[SOGGA] Li2BaSiTe4 (space group I-42m), (100) slab, film thickness 15.0 Å (remark: doubtful: it includes the strain energy of another functional's geometry): surface formation energy = 0.35 J m⁻²
[HSE] FrPbSb (space group C2/m), (010) slab, film thickness 9.2 Å (remark: doubtful: it includes the strain energy of another functional's geometry): surface formation energy = 0.28 J m⁻²